Calculated properties

We ran transition-state theory on ωB97M-V//r2SCAN+rVV10 on dimethylamine adsorbed on a full inhibitor layer of (dimethylamino)trimethylsilane (bound by SiMe3(NMe2) + H* → SiC3H9* + C2H7N; 0.7 per nm²) on methylated a-SiO2 (SiOCH model) with 2.8 Si-CH3 and 1.4 OH per nm² (1.45 nm² cell, gas at 10 Pa) (remark: r2SCAN+rVV10 missed its lab check on layers' densities and losses; one patch of a glass that a learned potential made; the slab may have a lower form) and found that its log10 of the equilibrium fractional coverage by the intact molecule at 250 °C, ignoring reactions is -8.4.
We ran transition-state theory on ωB97M-V//r2SCAN+rVV10 on HfCl4 adsorbed on a full inhibitor layer of butanethiol (bound by BuSH + OH* → C4H9S* + H2O; 3.8 per nm²) on (-111) facet of monoclinic HfO2 bearing 2.3 terminal and 2.3 bridging hydroxyl (OH) groups per square nanometer (1.31 nm² cell, gas at 10 Pa) (remark: not checked against measurements; it binds more strongly between the inhibitors; rates may be too high at low temperature; with estimated vibrations) and found that its log10 of the equilibrium fractional coverage by the intact molecule at 250 °C, ignoring reactions is -3.1.
When bis(ethylcyclopentadienyl)ruthenium adsorbed on a full inhibitor layer of ethanethiol (bound by EtSH → C2H5S* + ½ H2; 5.0 per nm²) on clean TiN (100) facet (1.78 nm² cell, gas at 10 Pa) is calculated with transition-state theory on rev-vdW-DF2//r2SCAN+rVV10 (remark: not checked against measurements; with estimated vibrations), the log10 of the equilibrium fractional coverage by the intact molecule at 250 °C, ignoring reactions is -10.0.
When tris(methylcyclopentadienyl)yttrium adsorbed on a full inhibitor layer of aniline (bound by aniline → C6H6N* + ½ H2; 2.7 per nm²), less one molecule per cell, on bare W(110) (1.48 nm² cell, gas at 10 Pa) is calculated with transition-state theory on optB88-vdW//r2SCAN+rVV10 (remark: not checked against measurements; with estimated vibrations), the log10 of the equilibrium fractional coverage by the intact molecule at 250 °C, ignoring reactions is -0.6.
When bis(ethylcyclopentadienyl)ruthenium adsorbed on a full inhibitor layer of octylphosphonic acid (bound by OctPO3H2 → PC8H18O3* + ½ H2; 5.7 per nm²), less one molecule per cell, on bare Ru(0001) surface (1.57 nm² cell, gas at 10 Pa) is calculated with transition-state theory on r2SCAN+rVV10 (remark: not checked against measurements; the reference layer relaxed to a lower form; with estimated vibrations), the log10 of the equilibrium fractional coverage by the intact molecule at 250 °C, ignoring reactions is -9.2.